B2GP-PLYP-D3(BJ)//ωB97X-D3(BJ) run on gaseous IrCp(vtms)(CO), name: carbonyl(cyclopentadienyl)(vinyltrimethylsilane)iridium (remark: not checked against measurements) finished: ionisation energy (vertical) = 7.53 eV, adiabatic ionisation energy = 7.03 eV
r2SCAN run on amorphous In-Ga-Zn oxide (In:Ga:Zn = 2:1:2), O atom (bonded to 2 In, 1 Ga and 1 Zn; to 2 In and 1 Zn without the defect; 2.64 Å from the defect) at an O vacancy with one H 2.9 Å away (charge -1; as H on metal; the missing O was bonded to 2 Ga and 1 Zn; the metals nearest to the vacant site are In at 2.1 Å, In at 2.1 Å, Zn at 2.2 Å, Zn at 3.3 Å and Ga at 3.4 Å) (remark: not checked against measurements; a learned potential made the glass; it may ionize in a larger cell; metals trap two of the electrons, and in HSE06 such forms are almost never as stable as charge +1; includes a lasting rearrangement of the glass; without the cell's charged background, about 0.2 eV higher per unit of positive charge; with the core hole its sign may differ) finished: O 1s binding energy shift in the initial-state approximation, relative to the O mean in the pristine film = 0.04 eV, ΔEB(O 1s, initial state) with respect to the same site in the defect-free cell = 0.93 eV
r²SCAN ΔSCF on r²SCAN+rVV10 geometries run on OH-terminated amorphous HfO2 (6.7 OH nm⁻²), surface Hf atom (bonded to 6 O, and to C of the adsorbate; 3.8 Å below the adsorbate-free surface's top heavy atom) beside intact adsorbed CF2, adsorbate coverage of 0.84 per nm² (remark: its lab check passed, but had no case like this; one small patch, and a learned potential made the glass; partly dissociated, with a bond stretched by over 18%; its calibration, in a metal, may not carry over; at best metastable, as a reacted form is lower; a bond of the surface opens; less sure for a transition metal in a compound) finished: BE(Hf 4f7/2) relative to E_vac of the surface prior to adsorption (single-line experimental calibration) = 20.52 eV
r²SCAN+rVV10 run on (Ca, Ti)-codoped w-AlN with Ca on 16.7% and Ti on 16.7% of cation sites, (0001) film, +1% biaxial strain, one Al32Ca8Ti8N48 SQS, lowest-barrier unconstrained switching path found, 48 f.u. finished: V‡ per cation site = 23.65 Å³, axial ratio c/a at the transition state = 1.544, calculated electronic band gap (at the transition state) = 1.8 eV
ωB97X-D3(BJ) run on the product complex of the gas-phase protolysis Rh(CH2CHCHCH2)Cp + HI → Rh(CH2CHCHCH2)I + CpH, singlet finished: relative entropy at 298 K and 1 bar (vs. separated reactants) = -159.3 J/(mol K), Σq_Hirshfeld (atoms of reactant 1) = 0.29 e
r2SCAN run on amorphous Ga-Zn-O with Ga:Zn = 1:2, O atom (neighbours Zn at 1.95 Å (which has 4 O), Zn at 1.95 Å (4 O), Zn at 1.99 Å (3 O), Zn at 2.06 Å (4 O); 2.98 Å from the defect) at an O vacancy (charge 0; the missing O was bonded to 1 Ga and 2 Zn; nearest metals Zn at 1.3 Å, Ga at 1.6 Å, Zn at 1.7 Å, Zn at 3.4 Å and Ga at 3.5 Å) (remark: such values missed their lab check; a learned potential made the glass) finished: nuclear quadrupole coupling constant C_Q of ¹⁷O = 3.60 MHz, asymmetry ηQ of the quadrupole coupling tensor = 0.69
rev-vdW-DF2//r²SCAN+rVV10 run on Si(100)-(2×1):H (one H per dimer atom), reaction Si-H* + PCl3 → Si-PCl2* + HCl (ligand exchange on a hydrogen-ended surface), 1.18 nm² surface cell (remark: not checked against measurements) finished: E_ads before reaction (negative = bound) = -0.33 eV, energy of reaction ΔEr (reactants and products both separated) = -0.16 eV, reaction energy ΔEr before product desorption, referenced to the separated reactants = -0.32 eV, desorption energy E_des of the gaseous product = 0.16 eV
r²SCAN with HSE06 band edges + a polaron self-interaction correction run on zircon-type ZrSiO4, substitutional barium impurity at the silicon site, at the chemical-potential limit giving the lowest formation energy, Δμ(Ba) = -5.82 eV, Δμ(Si) = -7.11 eV (elemental references) (remark: not converged with the cell's size; not checked against measurements) finished: defect formation energy at the valence band maximum (q = -1) = 11.02 eV
r²SCAN molecular dynamics run on initially bare W(110), after adding 14.2 O per nm², one impact of a neutral 15 eV Ar atom, incident along the normal, aimed at a point 0.1 Å from the middle of the widest gap between the top atoms, on a line that passes 1.47 Å from O 1.2 Å above the top and 1.59 Å from O 1.2 Å above the top, slab at 0 K, depths below the host's highest atom, negative above it (remark: one trajectory, not a mean) finished: projectile KE after 64.3 fs = 4.76 eV, projectile KE after 77 fs = 6.11 eV, projectile KE after 88.8 fs = 6.33 eV, projectile KE after 100.6 fs = 6.34 eV, projectile KE after 112.3 fs = 6.33 eV
PW6B95-D3(BJ)//ωB97X-D3(BJ) run on gas-phase ligand exchange between WH2(CH3)4 and SiH4 to form WH3(CH3)3 and SiH3CH3 (remark: not checked against measurements; part of the path wasn't followed, so the barrier may be higher) finished: ΔH‡(298 K) relative to separated reactants on the singlet surface = 31.9 kJ/mol
harmonic transition-state theory on RPBE//rev-vdW-DF2 run on bond-breaking step CH3CH2I* → CH2CH2I* + hydrogen adatom on ruthenium (0001) with a preadsorbed PF3 density of 2.9 nm⁻², 1.02 nm² surface supercell (remark: any barrier to entering the layer is left out) finished: log10 of the reactive uptake coefficient at 300 °C, excluding site blocking by the layer = -11.8
r²SCAN with semicore states run on amorphous In-Zn oxide (In:Zn = 2:1), O atom (bonded to 3 In at 2.05 to 2.09 Å), defect-free, quenched sample 5 (remark: such values missed their lab check; a learned potential made the glass) finished: nuclear quadrupole coupling constant C_Q of ¹⁷O = 5.26 MHz